With r2SCAN+rVV10, we obtain for the reaction 1/2 Cl2(g) → Cl(surface) on Cl-covered Ta(110) at a coverage of 13.0 Cl atoms/nm², starting from the clean surface (surface area of 0.92 nm² per cell) (remark: this method missed its lab check) a mean reaction energy (from zero up to this coverage) of -2.93 eV and a mean reaction energy (from 9.8 per nm² up to this coverage) of -1.52 eV.